First-principles data

| Compound | Case | Functional | Remark | Result |
|---|---|---|---|---|
| clean anatase TiO₂(101) surface | ordered monolayer of the thiol C11H22S (R-SH → RS* + H*, R = undec-10-enyl, H* on a surface anion), 2.58 molecules/nm², 1 per cell | rev-vdW-DF2 | this kind of calculation missed its lab check; such changes were mostly too negative; protons moved, so the layer isn't quite the equation's product | change in work function on coating (the step in the vacuum level, with no band bending) -1.15 eV |
| O at the coincidence interface of Ir(111) with O-terminated α-quartz SiO2(0001) | areal solute density 1/0.83 nm⁻², commensurate 13:4 surface cells, θ = 13.9°, ε(SiO₂) = -0.4%, -0.4% | DFT-r2SCAN | not checked against measurements; an idealized interface, with no sites tried inside the SiO2; the partner has distorted; the fracture surfaces are metastable; the bare oxygen-rich face may have a lower form | free-surface segregation energy from a substitutional site in bulk Ir (negative if bound) (solute on the Ir fracture surface) -3.73 eV |
| (100)-oriented β-ZrF₄ surface | reaction ZrI2* + F* + SiI4(g) → ZrI3* + SiFI3(g) at a top Zr atom (originally bonded to 6 F), A = 1.54 nm² per surface cell | RPBE//r2SCAN+rVV10 | not checked against measurements | reaction energy of the ligand's uptake 1.17 eV |
| aqueous-phase scission of the silicon–oxygen bond in Si(OSiH₃)(OH)F-OSiH₃ (a molecular model for SiO₂) by HF | 3 added explicit waters, c(etchant) = 1 mol/L, along the associative path | DLPNO-CCSD(T)/CBS//B3LYP-D4 plus ωB97M-V/SMD solvation | this method missed its lab check | Gibbs energy barrier at 25 °C (largest rise from the reactants or any minimum reached first) 57.7 kJ/mol; log10 of the Eyring rate per bond in s⁻¹ (25 °C, 1 mol/L of etchant) 2.7 |